Simulation summary

When a freestanding (100) thin film (t = 2.19 nm) of PtAl (#198) (18 atomic layers, both faces Al/Pt-terminated and cut 0.92 Å above the next Al/Pt layer, 300 K, current along the more conductive in-plane <100> axis) is calculated with PBEsol on rescaled r²SCAN geometries (remark: not checked against measurements), the ballistic conductance per width is 5.60 G₀/nm, the ballistic conductance per cross-sectional area is 0.198 ×10¹⁵ S/m², the ratio to the bulk's ballistic conductance per area is 0.950 and the ratio to the bulk's conductivity (at the same constant relaxation time) is 0.979. When the C recoil in SiC (carborundum) (#216) (bonded to 4 Si, 184-atom cell at 0 K, kicked about 3° off [111], 68° from pointing at a bonded neighbour, on a line that passes 1.6 Å from the Si atom 3.2 Å ahead, one trajectory after a recoil of 20.6 eV) is calculated with r²SCAN molecular dynamics, the distance of the struck atom from its site (at 272.25 fs) is 2.86 Å. We ran transition-state theory on HSE06-D3(BJ)//r²SCAN+rVV10 with a ωB97M-V cluster correction on the etch step (*NH)SiF3 + HF(g) + H2O(g) → *NH2 + H2O(g) + SiF4(g) (HF breaking the last Si-N back bond, with H2O as the proton's relay) on α-cristobalite SiO<sub>2</sub> cut along the (101) plane and hydroxylated to 4.9 Q³ Si–OH groups per nm² (1.63 nm² cell) (remark: r2SCAN+rVV10 missed its lab check on barriers; a lower path may exist) and found that its log10 of the rate constant of crossing the barrier in s⁻¹ (from the adsorbed state, 25 °C) is -4.0, its log10 of the rate constant of crossing the barrier in s⁻¹ (from the adsorbed state, 250 °C) is 2.3 and its log10 of the rate constant of crossing the barrier in s⁻¹ (from the adsorbed state, 600 °C) is 5.6. We ran ωB97M-V//ωB97X-D3(BJ) on the Ir(CO) + Br⁻ channel of DEA to gaseous IrBr(CO) (remark: not checked against measurements) and found that its thermochemical threshold energy at 0 K is -0.34 eV.